Calculations on a Cd_C center in zinc-blende SiC (charge state +1, 3 unpaired electrons, free-carrier scattering neglected, defect concentration 1 × 10²⁰ cm⁻³) with HSE06 (partly with r2SCAN force constants) + T-matrix and Boltzmann transport (remark: the same calculation in r2SCAN missed its lab check on dopants that give free carriers; leaves out scattering by the defect's spin or reorientation; may not be converged in the phonon mesh; from a small supercell, whose images affect the defect strongly) yield a phonon thermal conductivity at 300 K with the defect's mass mismatch but unchanged force constants of 203 W/(m K).